First-principles data

Within optB86b-vdW on r2SCAN geometries, Cd in solid solution in hafnium carbide in #225 (chemical-potential range limited by precipitation of the pure elements or by vacancies forming spontaneously, without other compounds as competing phases) (remark: the same calculation in r2SCAN missed its lab check; this route is in doubt) is found to have an equilibrium activation energy of diffusion by Hf vacancies, from its most stable site (Hf-rich) of 12.19 eV and an equilibrium activation energy of diffusion by Hf vacancies, from its most stable site (C-rich) of 8.70 eV.